Calculated properties

Sr2CrO3Br (P4/nmm)
functional: r2SCAN+U+rVV10
average Bader volume per Sr atom: 16.4 Å³
average Bader volume per Cr atom: 8.2 Å³
average Bader volume per O atom: 13.6 Å³
average Bader volume per Br atom: 33.1 Å³

RbSbS2 (P-1)
functional: r2SCAN+rVV10
average Bader volume per Rb atom: 26.7 Å³
average Bader volume per Sb atom: 25.9 Å³
average Bader volume per S atom: 32.2 Å³

Ba2CdTeO6 (R-3)
functional: DFT (r2SCAN)
average Bader volume per Ba atom: 22.6 Å³
average Bader volume per Cd atom: 13.1 Å³
average Bader volume per Te atom: 8.3 Å³
average Bader volume per O atom: 13.4 Å³

YSc2Se3 (Immm)
functional: DFT (r2SCAN)
average Bader volume per Y atom: 15.6 Å³
average Bader volume per Sc atom: 11.9 Å³
average Bader volume per Se atom: 30.1 Å³

Sc8CoGa2 (C2/m)
functional: DFT (r2SCAN)
average Bader volume per Sc atom: 14.9 Å³
average Bader volume per Co atom: 37.1 Å³
average Bader volume per Ga atom: 36.1 Å³

SmAsS (Pnma)
functional: DFT (r2SCAN)
average Bader volume per Sm atom: 17.2 Å³
average Bader volume per As atom: 23.2 Å³
average Bader volume per S atom: 25.3 Å³

TaNbW2 (P4/mmm)
functional: DFT (r2SCAN)
average Bader volume per Ta atom: 14.8 Å³
average Bader volume per Nb atom: 14.2 Å³
average Bader volume per W atom: 19.1 Å³

Fe4Co8Ga3Si (R-3m)
functional: DFT (r2SCAN)
average Bader volume per Fe atom: 10.4 Å³
average Bader volume per Co atom: 11.6 Å³
average Bader volume per Ga atom: 11.5 Å³
average Bader volume per Si atom: 11.7 Å³

NaCl3 (Pnma)
functional: DFT (r2SCAN)
average Bader volume per Na atom: 10.6 Å³
average Bader volume per Cl atom: 28.3 Å³

C3H8ON2 (Fdd2)
functional: r2SCAN+rVV10
average Bader volume per C atom: 7.4 Å³
average Bader volume per H atom: 6.1 Å³
average Bader volume per O atom: 18.4 Å³
average Bader volume per N atom: 13.4 Å³

Cu2NiPS4 (I-4)
functional: DFT (r2SCAN)
average Bader volume per Cu atom: 13.3 Å³
average Bader volume per Ni atom: 12.8 Å³
average Bader volume per P atom: 12.1 Å³
average Bader volume per S atom: 21.0 Å³

Nb6Mo3Fe (P21/m)
functional: DFT (r2SCAN)
average Bader volume per Nb atom: 15.8 Å³
average Bader volume per Mo atom: 18.4 Å³
average Bader volume per Fe atom: 15.6 Å³